First-principles data

1. indium gallium oxide (amorphous, 1 In per 5 Ga), O atom (of a hydroxyl; neighbours Ga at 1.85 Å (which has 4 O), In at 2.12 Å (6 O); H at 1.019 Å; 1.02 Å from the defect) at interstitial H (charge +1; as a hydroxyl; nearest metals Ga at 2.4 Å, Ga at 2.5 Å, In at 2.5 Å, Ga at 2.7 Å and Ga at 3.3 Å), 1 eV broadening, energy scale calibrated to ZnO's measured peak: r2SCAN with a full core hole (remark: not checked against measurements; a learned potential made the glass) σ_peak (O K-edge absorption, 1st of 3 peaks) 0.62 Mb, O K-edge XAS peak cross-section (peak 2 of 3) 1.63 Mb, oxygen K-edge X-ray absorption cross section at peak 3 of 3 0.44 Mb
2. 4H-SiC (P63mc), Au on Si's site, 4H polytype, charge -1, spin 1, on the hexagonal site of Si, about Cs symmetry, nucleus: C with 3 Si at 1.83 to 1.84 Å and 1 Au at 2.14 Å, 2.14 Å from the atom with the most spin, mean of 2 alike: HSE06 (remark: the ground state is unsure) isotropic HFCC for ¹³C 20.8 MHz, dipolar part of the ¹³C hyperfine interaction, (A∥ − A_iso)/2 15.0 MHz, Voronoi spin population of the atom 0.339 electrons, s-orbital spin population in the atom's PAW sphere 0.012 electrons, spin-up minus spin-down p occupation in the atom's PAW sphere 0.181 electrons
3. ZrS2/Al2Se3 heterobilayer with polar α-In2Se3-type Al2Se3, 1×1 on 1×1 cells, the polar layer strained to fit, the polar layer's dipole away from ZrS2, which lies on its sixfold side: r2SCAN+rVV10 (remark: not checked against measurements) top of the valence band at 0.20 of the distance from Γ to M referred to the vacuum level above -6.740 eV, VBM weight on layer 1 from the bottom 99 %, VBM weight on layer 2 from the bottom 1 %, CBM at M vs. vacuum (top surface) -5.306 eV, layer-projected weight of the conduction band minimum (CBM) on layer 1 from the bottom 2 %, layer-projected weight of the conduction band minimum (CBM) on layer 2 from the bottom 98 %
4. clean NiSi(010) slab (Miller indices referred to the Pnma cell with b shortest), surface Ni atom (bonded to 6 Si, and to W of the adsorbate; 1.3 Å below the adsorbate-free surface's top heavy atom) beside intact adsorbed WCl5, coverage 0.89 per nm²: r2SCAN on r2SCAN+rVV10 geometries (remark: the thin slab distorts; the surface is metastable, as it has a lower form; at best metastable, as a reacted form is lower) Bader atomic charge q(Ni) in the electronic ground state -0.44 e, final-state Bader charge of Ni, including the core-hole charge -0.04 e